## BaSrTiS4 (space group P2_1/m, monoclinic)
DFT-PBEsol results
V/N: 26.0 Å3/atom

## In3AlN2As2 (space group P3m1)
PBEsol+D3(BJ) results
ΔE_f: -0.04 eV per atom

## MgPb2ZnSe4 (space group I-4, tetragonal)
WC results
remark: doubtful: it includes the strain energy of another functional's geometry
ΔE_f: -0.57 eV per atom

## YZr2Au4Zn (space group R-3m, rhombohedral)
DFT-r2SCAN results
ΔE_f: -0.57 eV per atom

## LaPdP (space group P6_3/mmc, hexagonal)
DFT-PBEsol results
ΔE_f: -1.34 eV per atom

## BaLuTe2F (space group P4/mmm, tetragonal)
DFT-r2SCAN results
G_H: 29.68 GPa
isotropic Young's modulus in the Voigt–Reuss–Hill (VRH) scheme: 74.49 GPa
elastic constant C11: 107.2 GPa
elastic constant C12: 26.05 GPa
elastic constant C13: 12.87 GPa

## K4AuI2Cl (space group Imma, orthorhombic)
BEEF-vdW results
electron effective mass: 0.84 m0

## Sn2SiGeO8 (space group Pmma, orthorhombic)
DD-r2SCANH results
calculated E_g (direct): 4.693 eV

## ordered GaTe0.5S0.5 (space group P-3m1, trigonal), +1.6% uniaxial strain along [1-100]
B1WC results
calculated E_g (direct): 0.715 eV

## TaPd8 (space group I4/mmm, tetragonal)
SevenNet-0 (machine-learned potential) results
ΔE_f: -0.31 eV per atom

## Sc3C2 (space group P-3m1, trigonal)
DFT-PBEsol results
V/N: 16.1 Å3/atom

## PtGeO (space group Pca2_1, orthorhombic)
MACE-MPA-0 (machine-learned potential) results
ΔE_f: -0.78 eV per atom

## Mn5Fe3 (space group Cmmm, orthorhombic)
DFT (LDA) results
net spin moment: 0.00 μ_B/atom

## Ca2Pt2Al (space group Immm, orthorhombic)
DFT-PBEsol results
average DOS within approximately ±0.2 eV of the Fermi level: 0.429 states/eV per atom

## BaSrSeTe (space group R3m, rhombohedral)
PET-MAD-S 1.6 (machine-learned potential) results
G_H: 22.51 GPa
isotropic Young's modulus in the Voigt–Reuss–Hill (VRH) scheme: 56.18 GPa
elastic constant C11: 65.20 GPa
elastic constant C12: 20.06 GPa
elastic constant C13: 26.08 GPa
elastic constant C33: 59.40 GPa

## C4H4N8 (space group P21/c), at 4 GPa
rVV10 results
remark: doubtful
electron effective mass: 1.38 m0